First-principles data

With r²SCAN+rVV10, we obtain for Au-197 Moessbauer spectrometry of Cs6Au2I3Cl (space group C2/m) a quadrupole splitting (Au) of -0.19 mm/s, a field gradient Vzz (Au) of -1.77 ×10²¹ V/m² and a field gradient's asymmetry (Au) of 0.03.
Calculations on IrSn2 (space group Cmce) with r2SCAN yield a field gradient Vzz (Ir) of -2.43 ×10²¹ V/m², a field gradient's asymmetry (Ir) of 0.27, a quadrupole coupling size (Ir) of 48.0 MHz and a highest NQR line (Ir) of 24.3 MHz.